- In2Ga2PSb3 [R-3m]: optPBE-vdW (remark: doubtful) electronic DOS in a window of about ±0.2 eV centered on the Fermi energy 0.564 states/eV per atom
- monoclinic Sr<sub>2</sub>Ni<sub>6</sub>Sn [C2/m], +1% axial strain in the [100] direction: MGGAC electronic DOS in a window of about ±0.2 eV centered on the Fermi energy 0.813 states/eV per atom
- triclinic Sc<sub>2</sub>Si<sub>4</sub>O<sub>11</sub> [P-1], -1.6% axial strain in the [100] direction: rev-vdW-DF2 strain energy per atom 1.572 meV/atom, applied uniaxial stress (σ > 0 for tension) -1.982 GPa
- tetragonal Rh<sub>4</sub>Cu<sub>2</sub>In<sub>2</sub>BC [I4/mmm]: HSE06 volume 13.3 Å3/atom
- monoclinic WSSe [Cm]: PET-MAD-S 1.6+D3(BJ) (machine-learned potential) volume 19.3 Å3/atom
- rhombohedral MgGa<sub>2</sub>O<sub>4</sub> (magnesium gallium oxide) [R3m]: LAK calculated min. direct gap 3.560 eV
- tetragonal Ta<sub>4</sub>Ru [I4/m]: r2SCAN calculated energy gap 0.00 eV
- tetragonal W<sub>3</sub>MoO<sub>12</sub> [I4mm], at 6 gigapascals: evGW@r²SCAN calculated energy gap 1.48 eV
- orthorhombic FePtNi<sub>14</sub> [Amm2]: r2SCAN volume 11.0 Å3/atom
- PbTiO3 [R3c]: WC calculated energy gap 2.15 eV
- Na5InF8 [R-3m], started as C2/m: sX-LDA absorption edge at α = 10 μm⁻¹ 8.673 eV, optical reflectance for 589 nm light 1.736 %, optical constant n at 589 nm 1.304, absorption index k at 589 nm 0.000, optical constant n at 193 nm 1.392, absorption index k at 193 nm 0.000
- cubic YPt<sub>7</sub> [Fm-3m]: HSE06 (remark: doubtful: it includes the strain energy of another functional's geometry) ΔH<sub>f</sub> -0.57 eV/atom
- orthorhombic CdHg<sub>3</sub>STe<sub>3</sub> [Amm2]: MACE-MPA-0 (machine-learned potential) minimum optical phonon frequency ω<sub>min</sub> at the Γ point (imaginary modes negative) 20.85 1/cm
- cubic NbMn<sub>3</sub>Te<sub>4</sub> [P-43m]: r2SCAN volume 30.1 Å3/atom
- tetragonal F (elemental fluorine) [I4/m], at 4 gigapascals: PET-OMat-S+D3(BJ) (machine-learned potential) volume 12.6 Å3/atom
- trigonal W<sub>2</sub>VSe<sub>4</sub>Te<sub>2</sub> [P3m1], biaxially strained by -3% in the (0001) plane, cell otherwise fixed: r²SCAN+D3(BJ) magnetization M 0.11 μ_B/atom
- nickeline (nickel monoarsenide) [P6<sub>3</sub>/mmc], under biaxial strain of +1.5% in the (10-10) plane: r2SCAN calculated energy gap 0.00 eV; vs measured: unstrained NiAs (niccolite, P63/mmc): band gap = 0 eV (metallic, no gap)
- monoclinic Y<sub>3</sub>ScPt<sub>4</sub>Ag<sub>4</sub> [Cm], +2.4% axial strain in the [100] direction: r2SCAN maximum first-shell Y–neighbour separation r<sub>max</sub> 3.274 Å, average transverse strain -0.983 %
- orthorhombic Cd<sub>2</sub>SeTe [Amm2]: rev-vdW-DF2 calculated energy gap 0.00 eV
- orthorhombic Ni<sub>5</sub>CoPd<sub>3</sub>Pt [Pmm2]: MACE-MPA-0 (machine-learned potential) minimum optical phonon frequency ω<sub>min</sub> at the Γ point (imaginary modes negative) 51.40 1/cm
- monoclinic FePS [P2<sub>1</sub>/c]: r2SCAN lattice parameter a 5.499 Å, length of lattice vector b 5.489 Å, cell length c 5.543 Å, volumetric mass density 5.058 g/cc, average nearest-neighbor distance 2.192 Å, lattice angle β of the conventional cell 111.1 °; vs measured: density = 4.84 g/cm³ (arsenopyrite type, 298 K, X-ray density)
- tetragonal Ba<sub>3</sub>GeS<sub>4</sub> [P4/mmm]: r2SCAN volume 30.4 Å3/atom
- C5FeO5 [C2/c], at 6 GPa: rVV10 (remark: doubtful: two programs disagree under rVV10) CBM effective mass 5.29 mₑ
- LuNi4Ga2Al [R-3m], +1% biaxial strain in the (10-10) plane: WC calculated energy gap 0.00 eV